Computed values

Ca13Au7 (space group R-3), (4-1-32) surface by r²SCAN -> work function Φ 2.9 eV
Cu-Al compound Cu2Al3 (space group P-3m1, No. 164), (01-12)-oriented surface by r²SCAN -> work function Φ 4.6 eV
Y2PdIn (space group Fm-3m), (331) surface by r²SCAN -> work function Φ 3.5 eV
Mg-Ag-In compound Mg3Ag4In (space group R-3m, No. 166), (11-20)-oriented surface by r²SCAN -> work function Φ 4.2 eV
Gd-Hg compound Gd2Hg (space group I4/mmm, No. 139), (110)-oriented surface by r²SCAN -> work function Φ 3.6 eV
Ti2ReOs (space group Fm-3m), (110) surface by r2SCAN+rVV10 -> work function Φ 4.7 eV
NiAs-type MnSb (space group P63/mmc, No. 194), (11-24)-oriented surface by r²SCAN -> work function Φ 4.4 eV
Ca-Pt-Ga compound CaPt4Ga2 (space group P42/mnm, No. 136), (301)-oriented surface by PBEsol -> work function Φ 4.3 eV
titanium niobium carbide (Ti2NbC3) (space group P-3m1, No. 164), (01-12)-oriented surface by r²SCAN -> work function Φ 3.9 eV
Ta-Pt compound TaPt2 (space group Cmcm, No. 63), (100)-oriented surface by r²SCAN -> work function Φ 5.4 eV
Pd-Al-Sn compound PdAlSn (space group F-43m, No. 216), (100)-oriented surface by r²SCAN -> work function Φ 4.4 eV
yttrium cadmium sulfide (Y4CdS2) (space group Cmcm, No. 63), (130)-oriented surface by PBEsol -> work function Φ 3.3 eV
palladium selenide (Pd7Se4) (space group P21212, No. 18), (001)-oriented surface by r2SCAN+rVV10 -> work function Φ 5.1 eV
Ca-Mg-Tl compound CaMgTl (space group Pnma, No. 62), (100)-oriented surface by r2SCAN+rVV10 -> work function Φ 2.8 eV
Ca3Cd3Ga8 (space group Immm), (123) surface by r²SCAN -> work function Φ 3.9 eV
Ti-Co-Pt compound TiCoPt (space group Cmcm, No. 63), (151)-oriented surface by r²SCAN -> work function Φ 4.5 eV
Sc-Ni-Ir compound Sc3Ni2Ir (space group P-3m1, No. 164), (01-11)-oriented surface by r2SCAN+rVV10 -> work function Φ 3.4 eV
NbW8 (space group R-3), (01-12) surface by r²SCAN -> work function Φ 4.1 eV
Nb-Al compound Nb3Al2 (space group P4/mbm, No. 127), (100)-oriented surface by r²SCAN -> work function Φ 3.9 eV
sodium hafnium telluride (Na2Hf3Te6) (space group C2/m, No. 12), (131)-oriented surface by r2SCAN+rVV10 -> work function Φ 4.0 eV
As1 Se2 Si1 Zr2 (space group P-4m2, No. 115), (001)-oriented surface by r2SCAN+rVV10 -> work function Φ 4.7 eV
α-Zr (space group P63/mmc, No. 194), (10-11)-oriented surface by r2SCAN+rVV10 -> work function Φ 3.9 eV; vs lab value: Zr (P63/mmc): work function = 4.12 eV (thermionic emission)
tau7-Fe2Al3Si3, (010)-oriented surface, spin-restricted by r²SCAN -> work function Φ 4.5 eV
Mn3Co (space group Cmcm), (221) surface by r²SCAN -> work function Φ 4.6 eV
titanium platinum antimonide (Ti6PtSb) (space group Pm-3, No. 200), (211)-oriented surface by PBEsol -> work function Φ 3.8 eV
perovskite LaPdO3, (121)-oriented surface by r²SCAN -> work function Φ 5.5 eV
Y-Mg-Cu compound YMg2Cu9 (space group P63/mmc, No. 194), (10-10)-oriented surface by r²SCAN -> work function Φ 3.8 eV
half-Heusler MgNiSb (space group F-43m), (110) surface, no spin by r2SCAN+rVV10 -> work function Φ 4.3 eV
Zr-Nb-Pd compound ZrNbPd6 (space group P4/mmm, No. 123), (112)-oriented surface by r²SCAN -> work function Φ 4.7 eV
Mg-Ag-Cd compound MgAg2Cd2 (space group C2/m, No. 12), (201)-oriented surface by r²SCAN -> work function Φ 4.1 eV
Sc-Pd-Sn compound ScPd2Sn2 (space group Pmmn, No. 59), (011)-oriented surface by r²SCAN -> work function Φ 3.5 eV
CaCu5-type YFe5 (space group P6/mmm, No. 191), (30-31)-oriented surface by r²SCAN -> work function Φ 3.6 eV